First-principles data

| Formula | Space group | Functional | Unscreened Drude plasma frequency ħω_p [eV] | Minimum unscreened plasma energy over polarizations [eV] | Lowest plasmon energy [eV] | Localised surface plasmon Q factor (−ε1/ε2) for 633 nm light | Solar absorptivity of the opaque material [%] | Luminous transmittance of a 10 nm thick film [%] |
|---|---|---|---|---|---|---|---|---|
| Pd4SnTe5 | C2/m | r²SCAN+rVV10 | 3.71 | 2.53 | 16.58 | 0.23 | 39 | 23 |